According to r2SCAN meta-GGA, the (10-10) surface of ZrRh3Zn2 (P-3m1) (7.5 Å film) has a mean nearest-neighbour distance of 2.557 Å, a vertical distance between the film's topmost and bottommost nuclei of 6.178 Å and a smallest interatomic separation of 2.495 Å.